## CaAuP in P63/mmc, (11-20) surface, 4.2 Å film
GGA-PBEsol results
calculated direct gap Eg,dir: 0.906 eV

## Mn2PdNiSb2 in R3m, vanadium on the Mn site (4-fold site), biaxial ε∥ = +2% in (0001) ({111} in cubic indices), 12.5% V
GGA-PBEsol results
unit-cell parameter a: 4.294 Å
cell length c: 20.41 Å
mean dopant-site bond length (CN = 4): 2.571 Å
ΔV/V (per-atom volumes): -0.079 %

## Ir3NiSi2 in P-4m2, neutral point defect V_{Ir} (site 3 of 3), vs. pure elements, 24 atoms/cell
r²SCAN results
formation enthalpy: 1.91 eV

## In5GaP2Sb4 in Pmm2, neutral In vacancy (site 5 of 5), 24-atom cell, from the pure elements
LDA results
formation enthalpy: 2.65 eV

## Ti2TaAlC2 in P-3m1, P substituting for C (next to 3 Ta and 3 Ti), 1 in 16
GGA-PBEsol results
remark: doubtful
substitutional energy: 1.75 eV

## ZrTi3Se8 in R-3m, 2D form, 2 layers thick
HSE06+D3(BJ) results
remark: doubtful
electron affinity (EA): 5.30 eV

## Sc3Ru2Ir(10-10) surface in P-3m1, 11.7 Å thick film
HSE results
electronic DOS in a window of about ±0.2 eV centered on the Fermi energy: 0.399 states/eV per atom

## Sc2Au2Zn3(100) surface in C2/m, 4.4 Å thick film
r²SCAN results
calculated E_gap: 0.00 eV

## TlIn4I5 in Immm, neutral point defect V_{I} (site 1 of 3), vs. pure elements, 30 atoms/cell
PET-OMat-S (machine-learned potential) results
formation enthalpy: 2.07 eV

## Ta5Ru6Cu in Immm, neutral point defect H_{i}, vs. pure elements, 24 atoms/cell
r²SCAN+SOC results
remark: doubtful: it includes the strain energy of another functional's geometry
formation enthalpy: 0.58 eV

## Hg2Mg3SSe4 in Cm
AM05 results
calculated E_gap: 0.40 eV

## Mg4NiCu2(0001) surface in R-3m, 21.0 Å thick film
OFR2 results
remark: doubtful: it includes the strain energy of another functional's geometry
surface formation energy: 0.89 J/m2